Computed values

When a N_{i} center in wurtzite-derived CdGeN2 (in equilibrium with the phases into which the crystal would decompose) is calculated with r2SCAN with HSE06 band edges (remark: further charges may be stable), the formation energy with Fermi level at valence band top (charge +3) is 0.68 eV and the formation energy with Fermi level at valence band top (charge +2) is 1.03 eV. When an Al_{Sc} center in AlLa2O6Sc (space group P2_1/c) (in the growth that favours it most) is calculated with r2SCAN with HSE06 band edges, the formation energy with Fermi level at valence band top (charge +1) is -0.19 eV and the formation energy with Fermi level at valence band top (charge 0) is 0.31 eV. When a S_{N} center in As2H4NO7Sc (space group P2_1/c) (in equilibrium with the phases into which the crystal would decompose) is calculated with r2SCAN with HSE06 band edges (remark: The perfect crystal gains by a distortion that a defect or a carrier set off in another calculation, so it is probably unstable at 0 K, and these numbers are for the undistorted form), the formation energy with Fermi level at valence band top (charge +1) is -0.34 eV. We ran r2SCAN with HSE06 band edges on a Hf_{Si} center in BaHfO9Si3 (space group P-6c2) (in the growth that favours it most) and found that its formation energy with Fermi level at valence band top (charge +1) is 0.96 eV, its formation energy with Fermi level at valence band top (charge 0) is 1.90 eV, its formation energy with Fermi level at valence band top (charge -1) is 8.11 eV and its formation energy with Fermi level at valence band top (charge -2) is 13.77 eV. When a Si_{V} center in O9S2TlV (space group P2_12_12_1) (in the growth that favours it most) is calculated with r2SCAN with HSE06 band edges, the formation energy with Fermi level at valence band top (charge 0) is 2.79 eV and the formation energy with Fermi level at valence band top (charge -1) is 4.40 eV. We ran r2SCAN with HSE06 band edges on Fe on Mg's site in Mg4Sb2O9 (space group P-3c1) (site 4d at 1/3 2/3 0.31, in the growth that favours it most) and found that its formation energy with Fermi level at valence band top (charge +3) is -4.22 eV. When a N_{O} center in ordered CaHf0.5Zr0.5O3 (space group P2_1/c) (site 4e at 0.14 0.2 0.44, in the growth that favours it most) is calculated with r2SCAN with HSE06 band edges (remark: further charges may be stable), the formation energy with Fermi level at valence band top (charge +1) is 0.66 eV. We ran r2SCAN with HSE06 band edges on a Nb_{Sb} center in BaNbO6Sb (space group P-31c) (in the growth that favours it most) (remark: Its formation energy is below zero at every Fermi level, so either the crystal takes up this defect in bulk, or a competing phase that would limit it isn't listed) and found that its formation energy with Fermi level at valence band top (charge 0) is -0.40 eV. We ran r2SCAN with HSE06 band edges on a Sn_{Bi} center in Bi4O11V2 (space group P-1) (site 2i at 0.26 0.09 0.35, in the growth that favours it most) (remark: further charges may be stable) and found that its formation energy with Fermi level at valence band top (charge +1) is -0.81 eV. We ran r2SCAN with HSE06 band edges on Mn on Zr's site in Ba2Zr7O16 (space group R-3) (site 3a at 0 0 0, in the growth that favours it most) and found that its formation energy with Fermi level at valence band top (charge +3) is -1.00 eV and its formation energy with Fermi level at valence band top (charge 0) is 1.43 eV. When Ba on Zn's site in BaZn2(PO4)2 (space group P21/c) (site 4e at 0.43 0.07 0.71, in the growth that favours it most) is calculated with r2SCAN with HSE06 band edges, the formation energy with Fermi level at valence band top (charge +1) is 0.37 eV and the formation energy with Fermi level at valence band top (charge 0) is 1.62 eV. When a W_{Hf} center in cubic HfO8W2 (in the growth that favours it most) is calculated with r2SCAN with HSE06 band edges, the formation energy with Fermi level at valence band top (charge +2) is -4.98 eV, the formation energy with Fermi level at valence band top (charge +1) is -1.96 eV, the formation energy with Fermi level at valence band top (charge 0) is 1.68 eV, the formation energy with Fermi level at valence band top (charge -1) is 5.98 eV and the formation energy with Fermi level at valence band top (charge -2) is 12.05 eV. When a Gd_{Bi} center in Bi2O2Se (space group C2/c) (in the growth that favours it most) is calculated with r2SCAN+rVV10 with HSE06 band edges, the formation energy with Fermi level at valence band top (charge 0) is 0.65 eV. When interstitial O in SrBi2O6 (space group P-31m) (in equilibrium with the phases into which the crystal would decompose) is calculated with r2SCAN with HSE06 band edges, the formation energy with Fermi level at valence band top (charge +3) is -2.47 eV, the formation energy with Fermi level at valence band top (charge +2) is -1.56 eV and the formation energy with Fermi level at valence band top (charge +1) is -0.60 eV. We ran r2SCAN with HSE06 band edges on a Ga_{i} center in GaInO3 (space group R-3) (in the growth that favours it most) (remark: further charges may be stable) and found that its formation energy with Fermi level at valence band top (charge +1) is -0.63 eV. When a N_{O} center in Ga2Ge2O8Sr (space group P2_1/c) (site 4e at 0.26 0.63 0.0, in the growth that favours it most) is calculated with r2SCAN with HSE06 band edges (remark: further charges may be stable), the formation energy with Fermi level at valence band top (charge +2) is 0.53 eV.